Q: What does r²SCAN give for Ba5Ga5As in P-6m2?
A: The CIE L* is 75, the CIELAB a* (+ red, − green) is 3, the CIE b* is 1 and the C* (CIELAB color) is 3.

Q: What does r²SCAN give for Mn2FeGa in Fm-3m?
A: The CIE L* is 76, the CIELAB a* (+ red, − green) is 1, the CIE b* is 4 and the C* (CIELAB color) is 4.